At the r2SCAN+rVV10 shifted to the HSE06 gap level, BiCmTe3 [R3m] shows a calculated onset above band gap of 0.04 eV, an onset of direct absorption at 10 per μm of 1.65 eV, a direct absorption at 589 nm of 36 per μm and an efficiency of an ideal solar cell 0.5 μm thick by direct absorption of 32.4 %.

At the r2SCAN+rVV10 shifted to the HSE06 gap level, Bi4MnSe7 [C2/m] shows a calculated onset above band gap of 0.27 eV, an onset of direct absorption at 10 per μm of 1.86 eV, a direct absorption at 589 nm of 26 per μm and an efficiency of an ideal solar cell 0.5 μm thick by direct absorption of 26.3 %.

According to r2SCAN+U shifted to the HSE06 gap, K2HgUI6 [R3] has a calculated onset above band gap of 0.13 eV, an onset of direct absorption at 10 per μm of 3.56 eV, a direct absorption at 589 nm of 2.2 per μm and an efficiency of an ideal solar cell 0.5 μm thick by direct absorption of 16.2 %.

At the r2SCAN shifted to the HSE06 gap level, AgMnO4 [P21/c] shows a calculated onset above band gap of 0.04 eV, an onset of direct absorption at 10 per μm of 1.77 eV, a direct absorption at 589 nm of 44 per μm and an efficiency of an ideal solar cell 0.5 μm thick by direct absorption of 31.1 %.

At the r2SCAN shifted to the HSE06 gap level, Cd5ZnO6 [C2/m] shows a calculated onset above band gap of 1.40 eV, an onset of direct absorption at 10 per μm of 2.97 eV, a direct absorption at 589 nm of 0.15 per μm and an efficiency of an ideal solar cell 0.5 μm thick by direct absorption of 6.0 %.

According to r2SCAN+U shifted to the HSE06 gap, Sr3LaFe2Ta2O12 [P1] has a calculated onset above band gap of 0.13 eV, an onset of direct absorption at 10 per μm of 1.20 eV, a direct absorption at 589 nm of 0.61 per μm and an efficiency of an ideal solar cell 0.5 μm thick by direct absorption of 8.8 %.

According to r2SCAN+rVV10 shifted to the HSE06 gap, BaSrAuI [R3m] has a calculated onset above band gap of 0.00 eV, an onset of direct absorption at 10 per μm of 0.30 eV, a direct absorption at 589 nm of 57 per μm and an efficiency of an ideal solar cell 0.5 μm thick by direct absorption of 2.3 %.

According to r2SCAN shifted to the HSE06 gap, SrFeN3 [Cmcm] has a calculated onset above band gap of 0.20 eV, an onset of direct absorption at 10 per μm of 2.12 eV, a direct absorption at 589 nm of 9.4 per μm and an efficiency of an ideal solar cell 0.5 μm thick by direct absorption of 25.1 %.

At the r2SCAN shifted to the HSE06 gap level, LiCu3S2 [Ibam] shows a calculated onset above band gap of 0.23 eV, an onset of direct absorption at 10 per μm of 3.31 eV, a direct absorption at 589 nm of 0.00 per μm and an efficiency of an ideal solar cell 0.5 μm thick by direct absorption of 14.1 %.

At the r2SCAN shifted to the HSE06 gap level, K2SrNp2O7 [I4/mmm] shows a calculated onset above band gap of 0.69 eV, an onset of direct absorption at 10 per μm of 3.19 eV, a direct absorption at 589 nm of 0.00 per μm and an efficiency of an ideal solar cell 0.5 μm thick by direct absorption of 2.4 %.

At the r2SCAN+U+rVV10 shifted to the HSE06 gap level, RbCdNiCl6 [C2] shows a calculated onset above band gap of 0.00 eV, an onset of direct absorption at 10 per μm of 1.72 eV, a direct absorption at 589 nm of 14 per μm and an efficiency of an ideal solar cell 0.5 μm thick by direct absorption of 30.5 %.

According to r2SCAN+rVV10 shifted to the HSE06 gap, CsHgCl3 [P32] has a calculated onset above band gap of 0.58 eV, an onset of direct absorption at 10 per μm of 3.72 eV, a direct absorption at 589 nm of 0.00 per μm and an efficiency of an ideal solar cell 0.5 μm thick by direct absorption of 6.7 %.

According to r2SCAN shifted to the HSE06 gap, ordered Ge0.3125Si0.6875 [P1] has a calculated onset above band gap of 1.35 eV, an onset of direct absorption at 10 per μm of 2.92 eV, a direct absorption at 589 nm of 0.40 per μm and an efficiency of an ideal solar cell 0.5 μm thick by direct absorption of 7.4 %.

According to r2SCAN+U shifted to the HSE06 gap, Ti2TaO6 [C2/m] has a calculated onset above band gap of 0.06 eV, an onset of direct absorption at 10 per μm of 1.76 eV, a direct absorption at 589 nm of 23 per μm and an efficiency of an ideal solar cell 0.5 μm thick by direct absorption of 30.5 %.

At the r2SCAN+rVV10 shifted to the HSE06 gap level, SmCuPCl [R-3m] (remark: 4f levels left out) shows a calculated onset above band gap of 0.59 eV, an onset of direct absorption at 10 per μm of 1.96 eV, a direct absorption at 589 nm of 10 per μm and an efficiency of an ideal solar cell 0.5 μm thick by direct absorption of 16.0 %.

At the r2SCAN shifted to the HSE06 gap level, SmBiO4 [C2/c] (remark: 4f levels left out) shows a calculated onset above band gap of 0.15 eV, an onset of direct absorption at 10 per μm of 3.11 eV, a direct absorption at 589 nm of 0.00 per μm and an efficiency of an ideal solar cell 0.5 μm thick by direct absorption of 13.1 %.